First-principles data

Compound, Symmetry, Method, Volume-normalised absorption cross-section of a small spherical particle in water over 400–700 nm [μm²/μm³], Volume-normalised absorption cross-section of a small spherical particle in water over 700–1350 nm [μm²/μm³]
Ba3Ag2In, Cmmm, DFT (r2SCAN), 27, 11